{"compound": "NbIr/O-terminated diamond(001)", "method": "r2SCAN", "energy per unit interface area [J/m^2]": -3.22}
{"compound": "TiB2/CdTe(110)", "method": "r2SCAN", "energy per unit interface area [J/m^2]": 1.79}
{"compound": "Al/InAs(001)", "method": "r2SCAN", "energy per unit interface area [J/m^2]": 0.75}
{"compound": "WC/GaSb(001)", "method": "r2SCAN", "energy per unit interface area [J/m^2]": 2.53}